Computed values

| crystal | system | method | surface energy of the most stable (101) termination in the Si-rich limit [J/m²] | work function Φ of the lowest-energy (101) surface termination at the Si-rich limit [eV] |
|---|---|---|---|---|
| tetragonal Pt₂Si | face: (1 0 1), rich: Si | r2SCAN | 1.25 | 4.91 |